With AM05, we obtain for Mg substituting for Ga (site 1 of 4) in Ga6P2As3Sb (Pmm2) (1 in 12) (remark: doubtful: it includes the strain energy of another functional's geometry) an energy of substitution of 0.43 eV. Calculations on a neutral vacant Li site (6-fold site) in rhombohedral Li4RuH6 (lithium ruthenium hydride) (R-3c, no. 167) (relative to the pure elements, supercell of 44 atoms) with MACE-MPA-0 (machine-learned potential) yield a defect formation energy of 1.66 eV. With LDA, we obtain for the (010) surface of NiPS (Pca21) (11.0 Å film) (remark: doubtful: it includes the strain energy of another functional's geometry) a γ_surf of 0.65 J/m². Calculations on Ge substituting for Au in L10 AuCu (P4/mmm) (1 in 16) with PBEsol yield an energy of substitution of 0.22 eV. Calculations on a two-dimensional (2D) nanosheet of monoclinic Ga2Se3 (gallium selenide) (C2/m, no. 12) (N = 2 layers) with r²SCAN yield a m_e* of 0.21 m_e. Calculations on a (100) slab of monoclinic Ca3Ag2F8 (calcium silver fluoride) (P2/m, no. 10) (film 6.7 angstroms in thickness) with PET-MAD-S 1.6 (machine-learned potential) yield a γ_surf of 0.39 J/m². Calculations on a (010) slab of monoclinic Ca2CrNbO6 (calcium chromium niobium oxide) (P21/c, no. 14) (film 8.2 angstroms in thickness) with HSE12 (remark: not the ground state) yield a CBM depth below vacuum of 2.81 eV. Calculations on the (100) surface of Sr2OTe (Cmcm) (10.6 Å film) with r²SCAN yield a calculated minimum direct band gap of 1.788 eV. Calculations on monoclinic As2 B1 Cs3(110) (C2/c, no. 15) (film 13.5 angstroms in thickness) with PBEsol yield a γ_surf of 0.18 J/m². Calculations on Zr at the Hf position (site 2 of 2) in trigonal Hf2 Pt2 S3 Se5 (P3m1, no. 156) (1-in-8 replacement) with rVV10 yield an energy of substitution of -0.08 eV. Calculations on a thin film exposing the (001) face of CrP4 (chromium phosphide) (around 11 angstroms thick, outermost phosphorus swapped out for arsenic) with r²SCAN (remark: doubtful) yield an E_vac − E_F of 4.90 eV. Calculations on Cu at the Fe position (next to 8 Fe) in tetragonal Fe9PtNi2 intermetallic (P4/mmm, no. 123) (1-in-18 replacement) with r²SCAN (remark: doubtful: it includes the strain energy of another functional's geometry) yield an energy of substitution of 1.78 eV. With r²SCAN+D3(BJ), we obtain for a (010) slab of monoclinic ScZr5N6 (scandium zirconium nitride) (C2/m, no. 12) (film 9.6 angstroms in thickness) a γ_surf of 3.36 J/m². With r²SCAN+D3(BJ), we obtain for a neutral vacant Se site (site 2 of 3) in orthorhombic Ga4 S1 Se3 (Pmn21, no. 31) (32 atoms/cell) an average outward displacement of the defect's nearest neighbors of -0.129 Å and a maximum host-atom displacement of 0.383 Å. Calculations on orthorhombic C3 Hf1 Si2 (Imm2, no. 44) with PBEsol yield a cell volume per atom of 12.0 Å3/atom. Calculations on monoclinic S3 Se2 Te1 W3 (Cm, no. 8) with PET-OMat-S+D3(BJ) (machine-learned potential) yield a compression modulus of 51 GPa. With HSE06, we obtain for the (100) surface of SrZn3 (C2/m) (10.6 Å film) an electronic DOS in a window of about ±0.4 eV centered on the Fermi energy of 0.416 states/eV per atom. With AM05, we obtain for cubic BaSr3Pd intermetallic (Pm-3m, no. 221) an electronic DOS in a window of about ±0.4 eV centered on the Fermi energy of 0.867 states/eV per atom. With PBEsol+DMFT, we obtain for a two-dimensional (2D) nanosheet of monoclinic FeCoTe4 (iron cobalt telluride) (P2/m, no. 10) (N = 2 layers) a max. long-lived d moment (PM state) of 1.528 μ_B, a largest instantaneous d-electron local moment of 2.117 μ_B and a quasiparticle mass enhancement 1/Z of 2.608. With r²SCAN, we obtain for a (010) slab of monoclinic Y2ZnSn intermetallic (P21/m, no. 11) (film 8.4 angstroms in thickness) an E_vac − E_F of 3.24 eV. With SOGGA11, we obtain for monoclinic Bi3 Ca4 O14 Sb1 (C2/m, no. 12) a cell volume per atom of 14.5 Å3/atom. Calculations on MnNi3Te4 (P-43m) with LDA (remark: not the ground state) yield a calculated bandgap of 0.00 eV. Calculations on monoclinic Ge1 Pt4 Si2 Sn1 Zr4 (Pm, no. 6) with MACE-MPA-0 (machine-learned potential) yield a cell volume per atom of 20.0 Å3/atom. Calculations on a (010) slab of orthorhombic Sc2Pt4AlSi (scandium platinum aluminum silicide) (Amm2, no. 38) (film 5.3 angstroms in thickness) with r²SCAN yield a mean nearest-neighbour distance of 2.533 Å, a slab thickness d between the centres of the outermost atoms of 3.944 Å and a shortest interatomic distance of 2.411 Å.